Simulation summary

[GGA-PBEsol] RbPdO6Br (P312): me* = 1.91 m₀
[GGA-PBEsol] orthorhombic YNbO₄ (yttrium niobium oxide) (No. 65): me* = 0.83 m₀
[GGA-PBEsol] Cd3PbSTe3 (P3m1): me* = 0.26 m₀
[r²SCAN] Rb2AuF (Cmcm): me* = 0.53 m₀
[GGA-PBEsol] Ca2PdPtH8 (C2/m) (remark: doubtful): me* = 0.26 m₀
[GGA-PBEsol] rhombohedral ZnAlSbTe (No. 160): me* = 0.11 m₀
[HISS] tetragonal Ag₂HgGeSe₄ (No. 82): me* = 0.11 m₀
[TASK] rhombohedral CsPbSb (cesium lead antimonide) (No. 160): me* = 0.22 m₀
[optPBE-vdW] tetragonal MgAu₂O₄ (magnesium gold oxide) (No. 88): me* = 3.78 m₀
[GGA-PBEsol] orthorhombic TlHIBr (No. 46): me* = 0.26 m₀
[BEEF-vdW] trigonal SrPtSO₆ (No. 149) (remark: doubtful): me* = 3.05 m₀
[mBJ] trigonal ScKTe₂ (scandium potassium telluride) (No. 164): me* = 0.86 m₀